Simulation summary

When the saddle point for the gas-phase InF3 + SiCl(CH3)3 → InClF2 + SiF(CH3)3 ligand-exchange reaction (singlet path) is calculated with ωB97X-D3(BJ), the d(In–F) of the breaking bond is 2.05 Å, the bond order (Mayer) of the In–F bond undergoing cleavage is 0.45, the d(Si–Cl) of the breaking bond is 2.47 Å, the bond order (Mayer) of the Si–Cl bond undergoing cleavage is 0.53, the forming In–Cl bond length is 2.40 Å and the Mayer bond order (MBO) of the In–Cl bond being formed is 0.61.